Calculations on a surface Rh atom (bonded to 9 Rh, and to N and Ta of the adsorbate; 0.3 Å above the adsorbate-free surface's top heavy atom) beside intact adsorbed Ta(NMe2)5 on bare Rh(111) (coverage 1.01 per nm²) with RPBE ΔSCF on r2SCAN+rVV10 geometries (remark: its lab check passed, but had no case like this; at best metastable, as a reacted form is lower) yield a Rh 3d5/2 core-level binding energy (CLBE, Fermi-level reference, aligned to one measured peak) of 307.21 eV and a Rh 3d5/2 binding energy shift relative to the substrate peak of -0.01 eV.